DFT results

Calculations on an O vacancy with added H near the interface of amorphous Al2O3 on amorphous InGaZnO4 (2.0 Å into the amorphous Al2O3 from interface 2) with r²SCAN (remark: one site in one model; a lower structure may be missing; the passivant doesn't stay bonded at the defect; a nearby site is lower; a lower state of another sort isn't counted; includes a wider rearrangement of the stack; not checked against measurements) yield a reaction energy of passivation with H₂ as the atomic reservoir, EF at midgap of amorphous InGaZnO₄ (negative if exothermic) of -1.34 eV.
Calculations on the wet-etch step in which HF in water breaks the Hf-O bond of the HfO₂ cluster model Hf(OH)₃-OHf(OH)₃ (3 further explicit waters, etchant at 1 mol/L, a path on which the metal first binds the new group) with r2SCAN-D4/SMD//B3LYP-D4 (remark: this method missed its lab check; includes the metal's uptake of water; the metal may hold too few waters; forms with a further bridge, which can be much lower, were left out) yield a Gibbs energy change ΔG for forming the prereaction complex from the separated reactants at 25 °C of -83.0 kJ/mol, a ΔG‡(TS1) vs. separated reactants (Hf–F formation, 25 °C) of -67.1 kJ/mol, a Gibbs energy with respect to the infinitely separated reactants of the intermediate with the bond intact and a new group other than water coordinated to the metal at 25 °C of -141.2 kJ/mol, a free-energy change from the separated reactants to the second transition state (Hf–O bond scission accompanied by hydrogen transfer) at 25 °C of -90.7 kJ/mol and a Gibbs energy ΔG of the post-reactive complex relative to the reactants at infinite separation (25 °C) of -104.8 kJ/mol.
With transition-state theory with Eckart tunneling on PBE0-D3(BJ)//ωB97X-D3(BJ), we obtain for the vapor-phase conversion of TiBr₄ and Al(C₂H₅)₃ into Ti(C₂H₅)Br₃ and Al(C₂H₅)₂Br by exchange of ligands (remark: not checked against measurements; overstated, as the saddle lies below the reactants) a log10 k_HPL at 100 °C (k in cm³/molecule/s) of -13.4, a log10 k_HPL at 200 °C (k in cm³/molecule/s) of -13.9, a log10 k_HPL at 300 °C (k in cm³/molecule/s) of -14.2 and a log10 k_HPL at 400 °C (k in cm³/molecule/s) of -14.4.
With RPBE//rev-vdW-DF2, we obtain for the reaction Ru(acac)3* → Ru(CH3C(O)CC(CH3)O)(acac)2* + H* on Ru/Si-terminated CsCl-type RuSi(110) (acac: acetylacetonate) (remark: the barrier may be too low, as DFT didn't follow the whole path) an energy of the activated complex relative to the reactant in the gas phase of 2.95 eV.
Calculations on the (P_Si–Hᵢ) defect complex in α-quartz SiO₂ (charge +1, spin 1/2, about C1 symmetry, nucleus: O with 2 Si at 1.61 to 1.63 Å, 2.85 Å from the atom with the most spin) with HSE06 (remark: this charge is never the stable one) yield a ¹⁷O hyperfine coupling (Axx + Ayy + Azz)/3 of -5.20 MHz, an A_dip(¹⁷O) (A∥ = A_iso + 2A_dip) of -2.05 MHz, an eQV_zz/h at the ¹⁷O nucleus of -5.17 MHz, an EFG asymmetry (Vxx − Vyy)/Vzz of 0.28, a spin density integrated over the atom's Voronoi cell of 0.017 electrons and a s-projected spin magnetization within the atom's PAW sphere of 0.001 electrons.
Calculations on an O atom (neighbours Ga at 1.82 Å (which has 4 O), In at 2.10 Å (5 O), In at 2.25 Å (6 O); 2.72 Å from the defect) at interstitial H (charge -1; as H on metal; nearest metals In at 1.8 Å, In at 1.9 Å, In at 2.6 Å, Zn at 3.2 Å and In at 3.6 Å) in amorphous InGaZnO4 (cooled at 270 K/ps) with r²SCAN (remark: such values missed their lab check; a learned potential made the glass; usually not the lowest form at this charge) yield a NQCC C_Q for ¹⁷O of 3.93 MHz and an electric-field-gradient (EFG) asymmetry η of 0.34.
Calculations on atomic H adsorbed on Al-terminated θ-CuAl2(001) precovered with 15.7 Al per nm² (1.46 nm² cell) with rev-vdW-DF2 yield a net Bader charge of the adsorbate of -0.68 e, a work function change upon adsorption, ΔΦ of 0.17 eV and a maximum harmonic vibrational wavenumber of the adsorbate of 1763 cm⁻¹.
Calculations on an In atom (bonded to 5 O and 1 H; to 5 O without the defect; 2.04 Å from the defect) at interstitial H (charge -1; as H on metal; nearest metals Ga at 1.8 Å, Zn at 1.9 Å, In at 2.0 Å, Ga at 3.3 Å and Zn at 3.7 Å) in amorphous In-Ga-Zn-O (In:Ga:Zn = 2:2:1) with r²SCAN (remark: such values missed their lab check, which had only other elements; a learned potential made the glass; usually not the lowest form at this charge; the sign means little, as η is near 1) yield a ¹¹⁵In quadrupolar coupling constant C_Q of 203 MHz and an electric-field-gradient (EFG) asymmetry η of 0.94.